Computed values

- interstitial C at the coincidence interface of Pnma NiSi(010) with Ta-terminated WC-type TaN(0001), one solute atom per 1.42 nm², matched at 5:19 surface cells, rotated by 7.4°, TaN strained by 3.5% and -3%: PBEsol (remark: the same calculation in r2SCAN missed its lab check; an idealized interface, with no sites tried inside the TaN; the conductor would break within itself first) Rice-Wang ΔW_sep per solute, solute retained on the cleaved NiSi surface (< 0 embrittling) 0.09 eV
- B substituting for Si at the Σ5 (210)[001] symmetric tilt grain boundary in fluorite NiSi2, one solute atom per 1.30 nm²: PBEsol (remark: not checked against measurements; the fracture surfaces are metastable; the cut leaves faces that lie above the crystal's plain ones) Rice-Wang ΔW_sep per solute, most favorable free-surface site on either side of the fracture (< 0 embrittling) 0.14 eV
- Σ5 (310)[001] symmetric tilt coincidence-site-lattice boundary in CsCl-type RhAl with S occupying the Al site, one solute atom per 0.84 nm²: PBEsol (remark: not checked against measurements) Rice-Wang ΔW_sep per solute, most favorable free-surface site on either side of the fracture (< 0 embrittling) -1.87 eV
- Ti solute at the Σ19 (116)/[1-10] symmetrical tilt grain boundary of bcc Mo, one solute atom per 0.61 nm²: PBEsol (remark: only its sign in r2SCAN was checked against measurements) Rice-Wang ΔW_sep per solute, most favorable free-surface site on either side of the fracture (< 0 embrittling) -0.15 eV
- Cl solute at the Rh(111)∥BLG coincidence-lattice interface, one solute atom per 0.81 nm², matched at 13:16 surface cells, rotated by 13.9°, graphene strained by -1.6% and -1.6%: RPBE+D4 (remark: the same calculation in r2SCAN missed its lab check; an idealized interface, with no sites tried inside the graphene) Rice-Wang strengthening energy per solute atom (negative if embrittling) with the solute on the graphene fracture surface 0.34 eV
- Cu at the coincidence interface of Ru(0001) with O-terminated α-quartz SiO2(0001), one solute atom per 0.82 nm², matched at 13:4 surface cells, rotated by 13.9°, SiO2 strained by -0.9% and -0.9%: r2SCAN (remark: this method missed its lab check; an idealized interface, with no sites tried inside the SiO2; the fracture surfaces are metastable; the bare oxygen-rich face may have a lower form) solute-induced change in the work of separation per solute atom in the Rice-Wang model, solute on the Ru side after fracture (negative = embrittling) -0.02 eV, ΔW_sep (solute on the Ru fracture surface) 0.00 J/m²
- Ti on Si sites at the (211) twin boundary in C11b WSi2, one solute atom per 0.85 nm²: RPBE (remark: not checked against measurements) Rice-Wang ΔW_sep per solute, most favorable free-surface site on either side of the fracture (< 0 embrittling) 0.86 eV
- P at the Mo(110)/TaN(0001) coincidence interface with Ta-terminated WC-type TaN, one solute atom per 1.05 nm², matched at 15:14 surface cells, rotated by 0.4°, TaN strained by 1.4% and -0.7%: RPBE (remark: the same calculation in r2SCAN missed its lab check; an idealized interface, with no sites tried inside the TaN) solute-induced change in the work of separation per solute atom in the Rice-Wang model, solute on the Mo side after fracture (negative = embrittling) -1.79 eV